## trigonal HfS2 (hafnium disulfide) (#164), lattice fixed to that of HfSe2
LDA results
c33: 4.39 GPa
c44: 5.04 GPa

## trigonal Mg2HgO3 (#164)
MACE-MPA-0 (machine-learned potential) results
c11: 215.4 GPa
c12: 83.94 GPa
c13: 80.09 GPa
c33: 246.2 GPa
c44: -73.41 GPa